## Sr2ScUS6 [P2_1/c, monoclinic]
r²SCAN results
zz component of the Sr electric-field-gradient tensor in its principal axis system: -3.00 ×10²¹ V/m²
electric field gradient asymmetry η at the strontium nucleus: 0.22
modulus of the strontium nuclear quadrupole coupling e²Qq/h: 22.1 MHz
highest Sr NQR frequency: 3.68 MHz
zz component of the Sc electric-field-gradient tensor in its principal axis system: 0.85 ×10²¹ V/m²
electric field gradient asymmetry η at the scandium nucleus: 0.24

## KBaCrCl6 [P-31c, trigonal]
r2SCAN+U+rVV10 results
n-type DOS effective mass: 6.2 m0
CB effective density of states at room temperature: 3.9e+20 cm^-3
gap to the next-higher conduction band in the same spin channel: 0.00 eV
energy of the opposite-spin conduction band minimum above the CBM: 1.33 eV
m_h*: 14 m0
density-of-states mass m_d* for holes: 12 m0

## TlH2PO3 [Pna2_1, orthorhombic]
r²SCAN results
electron occupation of the 3p subshell per phosphorus atom: 1.5
mean energy of the filled phosphorus 3p states measured from the valence band edge: -5.72 eV
electron occupation of the 2p subshell per oxygen atom: 5.0
mean energy of the filled oxygen 2p states measured from the valence band edge: -3.15 eV

## Sc8Ru2Sn [Imm2, orthorhombic]
r²SCAN results
electron occupation of the 5p subshell per tin atom: 3.5
tin 5p band centre (filled states only, Fermi level at zero): -2.86 eV

## Pb3CuO4 [Cmcm, orthorhombic]
r2SCAN+rVV10 results
formation energy: -1.07 eV atom⁻¹

## Ba2Mg4GaSi3 [P-4m2, tetragonal]
r²SCAN results
electron occupation of the 5p subshell per barium atom: 6.0
barium 5p band centre (filled states only, Fermi level at zero): -13.36 eV
electron occupation of the 4s subshell per gallium atom: 1.6
gallium 4s band centre (filled states only, Fermi level at zero): -5.60 eV
electron occupation of the 4p subshell per gallium atom: 2.8
gallium 4p band centre (filled states only, Fermi level at zero): -1.80 eV

## Fr2GeOS2 [C2/m, monoclinic]
r2SCAN+rVV10 results
modulus of the oxygen nuclear quadrupole coupling e²Qq/h: 5.77 MHz
highest O NQR frequency: 1.55 MHz

## Fe7PtN2 [Fm-3m, cubic]
r²SCAN results
formation energy: -0.14 eV atom⁻¹

## Cs2Pb(TeO3)2 [R-3m]
r²SCAN results
Te–O nearest-neighbor distance: 1.87 Å
Pb–O nearest-neighbor distance: 2.58 Å
Cs–O nearest-neighbor distance: 3.12 Å

## Sr2Ir4InSn3 [P-4m2, tetragonal]
r²SCAN results
Ir–Sn nearest-neighbor distance: 2.64 Å
Ir–In nearest-neighbor distance: 2.69 Å
Sr–Sn nearest-neighbor distance: 3.43 Å

## Rh8Pt3 [C2/m, monoclinic]
r²SCAN results
average atomic basin volume of rhodium from Bader analysis: 13.6 Å³
average atomic basin volume of platinum from Bader analysis: 15.7 Å³

## Sc4Pt2ZnGa [R-3m, rhombohedral]
r²SCAN results
D(E_F) with spin-orbit interaction: 0.45 per eV per atom

## NaBi3O2(AsO4)2 [P1]
r²SCAN results
calculated E_g^dir: 3.23 eV
calculated band gap with SOC: 2.85 eV

## HfTa2N4 [Cmcm, orthorhombic]
r²SCAN results
DOS at E_F: 0.36 per eV per atom

## Mg4GaSn4 [I4/mmm, tetragonal]
r²SCAN results
formation energy: -0.01 eV atom⁻¹

## KNiAsO4·H2O [Pmn2_1, orthorhombic]
r2SCAN+U results
formation energy: -1.50 eV atom⁻¹

## La2Rh2Ge [C2/c, monoclinic]
r²SCAN results
unscreened plasma energy of the conduction electrons: 2.54 eV
minimum Drude plasma frequency over polarization directions: 2.31 eV
lowest plasmon energy: 12.14 eV
solar absorptance of an opaque sample: 46 %
T_lum (film thickness 10 nm): 24 %
hyperbolic window width: 0.00 eV

## Zn4V2O9 [P21]
r²SCAN results
hole mass along the b-axis: 1.1 m0
effective mass of holes at 3° to the c-axis: 16 m0

## C5H4CoNO3P [P2_1/c, monoclinic]
r2SCAN+rVV10 results
B_0: 25 GPa

## LaYMo2O8 [I-4, tetragonal]
r2SCAN+U shifted to the HSE06 gap results
calculated absorption threshold measured from the band-gap energy: 0.15 eV
direct-transition absorption onset at α = 10 × 10⁴ cm⁻¹: 4.43 eV
589 nm absorption coefficient due to k-conserving transitions: 1.4 per μm
limiting efficiency of a 0.5-micrometre-thick solar cell based on the direct absorption spectrum: 18.0 %

## RaSiN2 [Cmce]
r2SCAN with spin–orbit coupling results
valence-band spin splitting: 0.00 meV
valence-band linear Rashba/Dresselhaus spin-splitting coefficient: 0.00 eV Å
conduction-electron spin splitting: 0.00 meV
conduction-band spin-splitting coefficient α: 0.00 eV Å

## C10H18N8S2 [C2/c, monoclinic]
r2SCAN+rVV10 shifted to the HSE06 gap results
refractive index in the long-wavelength limit: 1.71
ε_inf: 2.94
n(589 nm): 1.74
long-wavelength refractive-index anisotropy: 0.180
birefringence at 589 nm: 0.199
V-number: 38

## Pd7Cu2Ag3 [Fmmm, orthorhombic]
r²SCAN results
Im ε_inter at ħω = 3 eV: 9.6
Im ε_inter at ħω = 5 eV: 4.9

## Tl2BaCaCl6 [P2_1/c, monoclinic]
r2SCAN+rVV10 results
average atomic basin volume of thallium from Bader analysis: 31.7 Å³
average atomic basin volume of barium from Bader analysis: 27.0 Å³
average atomic basin volume of calcium from Bader analysis: 13.0 Å³
average atomic basin volume of chlorine from Bader analysis: 34.5 Å³